Computed values

At the HSE06 on r2SCAN+rVV10 geometries level, cation-substituted wurtzite AlN with 25 Mg and 25 Hf atoms per 100 cation sites and all dopants in every other cation layer perpendicular to the c axis (σ = 0, Al₂₄Mg₁₂Hf₁₂N₄₈ supercell) (remark: this method missed its lab check) shows a computed VBM–CBM gap (counting any defect levels) of 2.36 eV.